Computed values

Within DD-RSH-CAM with spin-orbit coupling, TlBiCl6 [C2] is found to have a theoretical excess of the least direct gap over the band gap by DD-RSH-CAM of 0.31 eV. TlCsF2 [#11] was studied in DD-RSH-CAM with spin-orbit coupling, where its theoretical excess of the least direct gap over the band gap by DD-RSH-CAM equals 0.30 eV. Within DD-RSH-CAM with spin-orbit coupling, B3 BeTe is found to have a theoretical excess of the least direct gap over the band gap by DD-RSH-CAM of 1.78 eV. Within DD-RSH-CAM with spin-orbit coupling, InSbO4 [#65] is found to have a theoretical excess of the least direct gap over the band gap by DD-RSH-CAM of 0.00 eV. Within DD-RSH-CAM with spin-orbit coupling, orthorhombic InAgS2 is found to have a theoretical excess of the least direct gap over the band gap by DD-RSH-CAM of 0.00 eV. CdCl2-type CdBr2 was studied in DD-RSH-CAM with spin-orbit coupling, where its theoretical excess of the least direct gap over the band gap by DD-RSH-CAM equals 0.14 eV. Within DD-RSH-CAM with spin-orbit coupling, Cd2Br3 [#164] is found to have a theoretical excess of the least direct gap over the band gap by DD-RSH-CAM of 0.95 eV. AlZn2LiSe4 [#82] was studied in DD-RSH-CAM with spin-orbit coupling, where its theoretical excess of the least direct gap over the band gap by DD-RSH-CAM equals 0.00 eV.